First-principles data

NiPuBr$_6$ [C2/m]; r²SCAN+U+rVV10; hole effective mass at 7° from [10$\bar{1}$] 1.5 m_e; hole effective mass at 7° from [101] 6.3 m_e; m$_h$* (∥ b) 9.1 m_e